crystal  symmetry  system  experiment  theory  work function Φ [eV]
HfN  R-3m  (01-18) surface  HfN (Fm-3m): work function 3.7 eV  PBEsol  2.93
MgPt  P213  (110) surface  -  r²SCAN  3.50